Calculated properties

- Ti3LiS4 (P-3m1, No. 164), (10-11) slab: r²SCAN surface energy σ 0.80 J/m2